{"compound": "orthorhombic PdNaKSe2", "space_group": "Cmc21", "system": "Ag(Pd) center, substitution level 1/6", "method": "HSE06", "remark": "doubtful: it includes the strain energy of another functional's geometry", "substitution energy E_sub [eV]": 1.39}
{"compound": "hexagonal WPdP2", "space_group": "P63/mmc", "system": "C(P) center, substitution level 1/16", "method": "r2SCAN+SOC", "remark": "doubtful: it includes the strain energy of another functional's geometry", "substitution energy E_sub [eV]": 2.01}
{"compound": "Sc6GaN7", "space_group": "C2/m", "system": "C substituting for N (site 4 of 4), 1 in 21", "method": "PBEsol", "substitution energy E_sub [eV]": 4.11}
{"compound": "WTiMo2S8", "space_group": "P3m1", "system": "Nb substituting for Mo (site 1 of 2), 1 in 6", "method": "r2SCAN-L", "remark": "doubtful: it includes the strain energy of another functional's geometry", "substitution energy E_sub [eV]": -0.61}